Calculated properties

Calculations on triclinic CuAgAl2C2O2Cl8 (space group P1) (ε_[010] = +0.75%, uniaxial) with rVV10 yield an energy relative to the unstrained cell of 0.114 meV/atom and a uniaxial stress, positive in tension of 0.200 GPa.
With PET-OMAD-S (machine-learned potential), we obtain for tetragonal Y3Rh2Ag (space group P4/mmm) ((001)-plane biaxial strain: +0.75%) an energy relative to the unstrained cell of 0.938 meV/atom and a mean in-plane stress, positive in tension of 0.973 GPa.
Calculations on B20 CoSi (space group P2_13) (uniaxial strain ∥ [110]: +2.4%, transverse dimensions constant) with GFN1-xTB (tight binding) yield an energy relative to the unstrained cell of 5.652 meV/atom and a uniaxial stress, positive in tension of 6.307 GPa.
With HSE06+D3(BJ), we obtain for monoclinic Zr2SSe2Te (space group Pm) (ε_[001] = +1.6%, uniaxial) an energy relative to the unstrained cell of 2.058 meV/atom and a uniaxial stress, positive in tension of 1.700 GPa.